First-principles data

## Gd4NiHf2O12(02-1) (P-1, No. 2)
r2SCAN meta-GGA results
adsorption energy (E_ad) of an intact CH4 molecule with the exchange-correlation functional employed: -0.19 eV